DFT results

r2SCAN ΔSCF on r2SCAN+rVV10 geometries gives a surface As atom (bonded to 3 Ga, and to Sn of the adsorbate; 0.4 Å below the adsorbate-free surface's top heavy atom) beside intact adsorbed Sn(NMe2)4 on bare GaAs (110) substrate (coverage 0.74 per nm²) (remark: its lab check passed, but had no case like this; partly dissociated, with a bond stretched by over 18%; its calibration, in a metal, may not carry over) a core-level As 3d5/2 binding energy (from the vacuum level of the adsorbate-free surface, calibrated to one measured line) of 45.63 eV.

PBEsol ΔSCF on r2SCAN+rVV10 geometries gives a surface As atom (bonded to 2 Ga and In, and to Hf of the adsorbate; 0.5 Å below the adsorbate-free surface's top heavy atom) beside intact adsorbed HfCl4 on bare In₀.₅Ga₀.₅As (110) substrate (coverage 0.69 per nm²) (remark: its lab check passed, but had no case like this; the alloy is an ordered stand-in; its calibration, in a metal, may not carry over) a core-level As 3d5/2 binding energy (from the vacuum level of the adsorbate-free surface, calibrated to one measured line) of 45.76 eV.